First-principles data

uncoated rutile-phase SnO2(110), ordered monolayer of the alcohol C12H26O (R-OH → RO* + H*, R = dodecyl, H* on a surface anion), surface density 3.11 molecules per nm², 2 in each cell by rev-vdW-DF2 (remark: sensitive to the slab's thickness) => number of gauche defects in the chains 0 per cell, average number of bonds between adsorbate and surface, N_b 1 per molecule, bond length ⟨r(O_mol–Sn_surf)⟩ 2.06 Å
clean nickel (111) surface, ordered monolayer of the phosphonic acid C12H27O3P (R-PO(OH)2 → RPO3H* + ½ H2, R = dodecyl), surface density 3.85 molecules per nm², 1 in each cell by rev-vdW-DF2 => number of gauche defects in the chains 0 per cell, average number of bonds between adsorbate and surface, N_b 2 per molecule, bond length ⟨r(O_mol–Ni_surf)⟩ 1.96 Å
clean iridium (111) surface, ordered monolayer of the phosphonic acid C11H26NO3P (R-PO(OH)2 → RPO3H* + ½ H2, R = 11-aminoundecyl), surface density 5.24 molecules per nm², 1 in each cell by rev-vdW-DF2 => number of gauche defects in the chains 0 per cell, average number of bonds between adsorbate and surface, N_b 2 per molecule, bond length ⟨r(O_mol–Ir_surf)⟩ 2.17 Å
Si(111), with one OH on each top Si atom, ordered monolayer of the silanetriol C12H28O3Si (O-H* + R-Si(OH)3 → O-Si(OH)2R* + H2O, R = dodecyl), 3.13 molecules per nm², 2 per cell by rev-vdW-DF2 (remark: the silanes aren't cross-linked) => number of gauche defects in the chains 0 per cell, average number of bonds between adsorbate and surface, N_b 1 per molecule, bond length ⟨r(Si_mol–O_surf)⟩ 1.67 Å